rock-salt NiO, (001) slab, 4.2-Å-thick slab / GGA-PBE (remark: not the ground state) / work function Φ: 4.4 eV; vs experiment: NiO (Fm-3m): work function = 6.3 eV (photoemission spectroscopy)
rhombohedral InSbNi₂O₆ (R3, #146), neutral Sb on the Ni site (site 2 of 2), 40-atom supercell, referenced to the pure elements / TPSS (remark: not the ground state; doubtful: it includes the strain energy of another functional's geometry) / energy of formation: 1.1 eV
orthorhombic InGaAlAs₃ (Imm2, #44), (010) slab, 6.2-Å-thick slab / PBE0@PBE / computed direct gap Eg,dir: 2.178 eV
tetragonal LuSi₂NbO₈ (I-4m2, #119), Ga replacing Si (site 1 of 2), 1 of 6 replaced / GGA-PBEsol / lattice parameter a: 6.604 Å / lattice constant c: 6.015 Å / ⟨dNN⟩ (dopant site, 4-fold coordination): 1.794 Å / per-atom volume change ΔV/V0: 1.864 %
monoclinic WMoTe₄ (Cm, #8), ultrathin sheet, N = 2 layers / r2SCAN+rVV10 / cleavage energy Ecl: 0.4 J m⁻²
monoclinic GeSi₂ (C2/m, #12), (110) slab, 11.1 Å thick hydrogen-passivated film / PBE0@PBE / electron affinity: 3.0 eV
cubic Sr₂ZrTiO₆ (Fm-3m, #225) / rigid-ion Morse (force field) / average volume per atom: 13 Å³/atom
SnPb₃TeSSe₂, ultrathin sheet / GGA-PBE / Γ-point frequency of the computational cell's topmost phonon branch: 233.8 cm^-1 / E_mix (reference: SnPb₃S₂Se₂ and SnPb₃Te₂Se₂ sheets of the same type): -5.255 meV per atom
orthorhombic Ca₃SnH₂ (Cmcm, #63), neutral vacant Ca site (4-fold site), 24-atom supercell / GGA-PBEsol (remark: doubtful) / cell spin magnetic moment: 0.191 μB / largest local magnetic moment (spin contribution): 0.020 μB
4H-ZnS (P6₃mc, #186) / HSEsol / computed direct gap Eg,dir: 3.123 eV; vs experiment: band gap = 3.85 eV (4H)
trigonal AuInTe₂ (P3m1, #156), (11-20) slab, 4.6-Å-thick slab / GGA-PBE / computed electronic band gap: 1.6 eV
monoclinic Ga₂Al₃As₂Sb₃ (Cm, #8) / HSE / computed electronic band gap: 1.1 eV
trigonal K₂PtC₂ (P-3m1, #164), (11-20) slab, 5.1-Å-thick slab / r²SCAN / VBM depth below vacuum: 1.2 eV
tetragonal CdIn₂Se₄ (I-42m, #121), (101) slab, 10.4-Å-thick slab / HSE06@PBE / VBM depth below vacuum: 6.3 eV
hexagonal InBi (P6₃/mmc, #194), (10-10) slab, 7.2-Å-thick slab / PBE+D3(BJ) / density of states within about 0.2 eV of the Fermi energy: 0.513 states/eV per atom
monoclinic Mo₂SeTe₃ (P2₁/m, #11), ultrathin sheet, N = 2 layers / LDA / electron affinity: 3.9 eV